When Ti on Mg's site next to interstitial H in MgO (space group Fm-3m) (charge 0, spin 1/2, about Cs symmetry, nucleus: Mg with 1 H at 1.84 Å and 6 O at 2.09 to 2.26 Å, 2.87 Å from the atom with the most spin, mean of 2 alike) is calculated with PBEsol on HSE06 geometries, the ²⁵Mg quadrupolar coupling constant CQ is -2.72 MHz and the N↑ − N↓ in the atom's Voronoi cell is 0.006 electrons.
When the Mg_Hf–La_Hf complex in o-hafnium dioxide (space group Pca21, no. 29) (charge 0, spin 1/2, about C1 symmetry, nucleus: Mg with 7 O at 2.00 to 2.46 Å, part of the defect, 2.46 Å from the atom with the most spin) is calculated with HSE06 (remark: the electron may be partly the host's own), the ²⁵Mg quadrupolar coupling constant CQ is 9.37 MHz, the asymmetry parameter of the electric-field-gradient (EFG) tensor is 0.53 and the N↑ − N↓ in the atom's Voronoi cell is -0.001 electrons.
We ran r2SCAN on HSE06 geometries on Mg on Ga's site next to Sn on Ga's site in beta-Ga2O3 (space group C2/m) (charge +1, spin 1/2, on the Ga site with 6 O at a mean 2.00 Å and the Ga site with 6 O at a mean 2.00 Å, about C1 symmetry, nucleus: Mg with 6 O at 1.98 to 2.12 Å, part of the defect, 2.12 Å from the atom with the most spin) and found that its ²⁵Mg quadrupolar coupling constant CQ is 6.85 MHz and its N↑ − N↓ in the atom's Voronoi cell is -0.004 electrons.
When the Mg_Al–C_Al complex in α-aluminium oxide (charge +3, spin 3/2, about C1 symmetry, nucleus: Mg with 6 O at 1.94 to 2.11 Å, part of the defect, 3.57 Å from the atom with the most spin) is calculated with r2SCAN on HSE06 geometries (remark: the ground state is unsure), the ²⁵Mg quadrupolar coupling constant CQ is 10.7 MHz and the N↑ − N↓ in the atom's Voronoi cell is 0.000 electrons.